Calculations on Pd2PtF6 in P42/mnm with r²SCAN yield a formation energy from the elements of -1.23 eV per atom.
Calculations on Li2CoO2 in I-4m2 with r²SCAN+rVV10 yield a volume of 9.6 Å³ per atom.
Calculations on EuRh2Ge2 in I4/mmm with r²SCAN yield a volume of 18.4 Å³ per atom.
With r²SCAN, we obtain for ThMnRhSi2 in P42/mmc a formation energy from the elements of -0.88 eV per atom.
Calculations on MoP2O7 in C2 with a learned potential, which relaxed it where DFT didn't yield a volume from machine-learning force field relaxation without DFT refinement of 11.81 Å³ per atom, a formation energy after relaxation with a machine-learned potential only of -2.271 eV per atom and a MLIP hull distance at the MLIP-optimized geometry of 14 meV per atom.
With GGA-PBE, we obtain for CsZnSbAs in P4/nmm a D_calc of 5.07 g cm⁻³, a formation energy ΔE_cp relative to the most competing phases of 45 meV per atom, an E_coh of 2.18 eV per atom and a DOS(E_F) of 0.35 per eV per atom.
With HSE, we obtain for NaZnAs in P4/nmm a volume of 20.5 Å³ per atom.
Calculations on LaYNi4 in F-43m with r²SCAN yield a volume of 15.7 Å³ per atom.